DFT results

formula; symmetry; functional; result
Y4PtGe8; Pmm2; r²SCAN; "mean Y Bader volume 15.7 Å3; mean Pt Bader volume 23.1 Å3; mean Ge Bader volume 23.2 Å3"
NiSbP; P21/c; r²SCAN; "mean Ni Bader volume 12.1 Å3; mean Sb Bader volume 21.8 Å3; mean P Bader volume 17.9 Å3"
HfZn2Si; P4/mmm; r²SCAN; "mean Hf Bader volume 13.9 Å3; mean Zn Bader volume 14.4 Å3; mean Si Bader volume 18.8 Å3"
Rb3La3PaSe8; R-3m; r2SCAN+rVV10; "mean Rb Bader volume 29.5 Å3; mean La Bader volume 22.5 Å3; mean Pa Bader volume 21.7 Å3; mean Se Bader volume 41.2 Å3"
Li2B2S5; Cmcm; r²SCAN; "mean Li Bader volume 4.2 Å3; mean B Bader volume 4.0 Å3; mean S Bader volume 32.3 Å3"
Sr2Pb3; P4/mbm; r²SCAN; "mean Sr Bader volume 22.5 Å3; mean Pb Bader volume 43.2 Å3"
SrRhGa2; Pnma; r²SCAN; "mean Sr Bader volume 18.5 Å3; mean Rh Bader volume 23.0 Å3; mean Ga Bader volume 19.5 Å3"
Ra2PBr; R-3m; r2SCAN+rVV10; "mean Ra Bader volume 35.1 Å3; mean P Bader volume 45.4 Å3; mean Br Bader volume 45.6 Å3"
Rb3Li2GaMo4O16; I-42d; r²SCAN; "mean Rb Bader volume 25.5 Å3; mean Li Bader volume 3.0 Å3; mean Ga Bader volume 8.8 Å3; mean Mo Bader volume 11.0 Å3; mean O Bader volume 17.5 Å3"
Li4CdAl3; P-4m2; r²SCAN; "mean Li Bader volume 3.7 Å3; mean Cd Bader volume 33.9 Å3; mean Al Bader volume 27.3 Å3"
C3H9Cl3GaOP; Cc; r2SCAN+rVV10; "mean Ga Bader volume 10.3 Å3; mean H Bader volume 6.5 Å3; mean C Bader volume 13.3 Å3; mean P Bader volume 4.9 Å3; mean O Bader volume 17.7 Å3; mean Cl Bader volume 34.3 Å3"
ScInSn2; P4/mmm; r²SCAN; "mean Sc Bader volume 13.4 Å3; mean In Bader volume 24.8 Å3; mean Sn Bader volume 28.5 Å3"
Y8CP3S3; R-3m; r²SCAN; "mean Y Bader volume 17.7 Å3; mean C Bader volume 22.0 Å3; mean P Bader volume 30.9 Å3; mean S Bader volume 28.4 Å3"
FeNi; P63/mmc; r²SCAN; "mean Fe Bader volume 10.9 Å3; mean Ni Bader volume 11.5 Å3"
C24H22Na2O12P4; P-1; r2SCAN+rVV10; "mean Na Bader volume 8.2 Å3; mean H Bader volume 4.8 Å3; mean C Bader volume 11.4 Å3; mean P Bader volume 3.5 Å3; mean O Bader volume 17.2 Å3"
Cs4AuBr7; C2/m; r2SCAN+rVV10; "mean Cs Bader volume 39.6 Å3; mean Au Bader volume 28.8 Å3; mean Br Bader volume 41.1 Å3"
Cr2VI6; C2/m; r2SCAN+U+rVV10; "mean Cr Bader volume 13.8 Å3; mean V Bader volume 13.2 Å3; mean I Bader volume 43.1 Å3"
V3Zn2N; P4132; r²SCAN; "mean V Bader volume 10.4 Å3; mean Zn Bader volume 14.2 Å3; mean N Bader volume 9.9 Å3"
TiPdCd; P4/nmm; r²SCAN; "mean Ti Bader volume 12.3 Å3; mean Pd Bader volume 20.0 Å3; mean Cd Bader volume 19.2 Å3"
SrMgGaAl2; Imm2; r²SCAN; "mean Sr Bader volume 20.1 Å3; mean Mg Bader volume 7.5 Å3; mean Ga Bader volume 35.3 Å3; mean Al Bader volume 25.6 Å3"
SrNi2Sb2; P4/nmm; r²SCAN; "mean Sr Bader volume 18.4 Å3; mean Ni Bader volume 16.2 Å3; mean Sb Bader volume 26.2 Å3"
Sc2Si; Pnma; r²SCAN; "mean Sc Bader volume 13.5 Å3; mean Si Bader volume 34.4 Å3"
rock-salt tin antimonide; Fm-3m; r2SCAN+rVV10; "mean Sn Bader volume 25.5 Å3; mean Sb Bader volume 31.4 Å3"
UMoO4; Cmmm; r2SCAN+U; "mean U Bader volume 15.5 Å3; mean Mo Bader volume 13.0 Å3; mean O Bader volume 13.2 Å3"